DFT results

Crystal	Space group	System	Theory	Remark	Result
LiZnCl3	C2/m, #12	-	r²SCAN+D3(BJ)	-	theoretical maximum gap around the Fermi energy 5.045 eV; theoretical energy separation between the highest filled and lowest empty states 5.045 eV
Ruddlesden–Popper Ba3Sn2O7	-	chromium-for-tin substitution (CrSn), 1 in 4	HSE06 hybrid DFT	doubtful	theoretical maximum gap around the Fermi energy 2.239 eV
MgZnS2	P-4m2	-	HSE06 hybrid DFT	-	theoretical maximum gap around the Fermi energy 3.767 eV; theoretical energy separation between the highest filled and lowest empty states 3.767 eV
ScGa2Al3N6	P3m1, #156	neutral nitrogen vacancy (VN) (site 6 of 6), 36-atom cell	TPSS	-	theoretical maximum gap around the Fermi energy 2.494 eV; theoretical energy separation between the highest filled and lowest empty states 0.000 eV